Simulation summary

Within PET-MAD-S 1.6 (machine-learned potential), orthorhombic ordered YRe₂Si₀.₅Ge₀.₅C (space group Amm2) (remark: doubtful: the cell and its end members may not have kept one structure) is found to have an E_mix (ref. YRe₂SiC and YRe₂GeC, both Cmcm) of -5.812 meV/atom. Within PET-OMAD-S+D3(BJ) (machine-learned potential), a sheet of InGaSSe (space group P3m1) (1 layer) is found to have a ΔH_f of -0.43 eV atom⁻¹.